Computed values

Task: estimate the PBE+D3(BJ) result for AlB6P7 [Fmm2].
Answer: density of states within about 0.4 eV of the Fermi level 0.074 states/eV per atom

Task: estimate the DFT (LDA) result for Ni2SSe [R-3m].
Answer: density of states within about 0.4 eV of the Fermi level 0.759 states/eV per atom